Calculated properties

monoclinic Au9Y [No. 12] / DFT-r2SCAN / magnetization M: 0.0 μ_B/atom
cubic BaZrO3 [Pm-3m] / DFT-PBE / magnetization M: 0.0 μ_B/atom
monoclinic ordered NaGe0.5Si0.5 [No. 15] / DFT-r2SCAN / magnetization M: 0.0 μ_B/atom
cubic Ir2EuB [No. 227] / DFT-r2SCAN / magnetization M: 1.6 μ_B/atom
hexagonal SnAgY [No. 186] / DFT-PBE / magnetization M: 0.0 μ_B/atom
tetragonal AlGaMn [No. 129] / DFT-r2SCAN / magnetization M: 0.0 μ_B/atom
tetragonal CuTiSi2 [No. 129] / DFT-r2SCAN / magnetization M: 0.0 μ_B/atom
orthorhombic V2CoO5F2 [No. 30] / r2SCAN+U / magnetization M: 0.0 μ_B/atom
orthorhombic SnRh3 [No. 59] / DFT-PBE / magnetization M: 0.0 μ_B/atom
orthorhombic CuRb2Cl4 [No. 64] / DFT-PBE / magnetization M: 0.0 μ_B/atom
orthorhombic CdHg2O3 [No. 40] / r2SCAN+rVV10 / magnetization M: 0.0 μ_B/atom
wakefieldite (VCeO4) / r2SCAN+U (remark: the magnetic order is undecided) / magnetization M: 0.2 μ_B/atom